## LaYMo2N6 (Amm2), -1.5% biaxial strain in the (010) plane
HSE06 results
theoretical smallest direct gap: 1.788 eV